{"formula": "YRh₂GaBC", "sg": "Fmm2", "xc": "OFR2", "remark": "doubtful: the cell and its end members may not have kept one structure", "energy of mixing from YRh2B2C and YRh2Ga2C in the I4/mmm structure [meV/atom]": -5.371}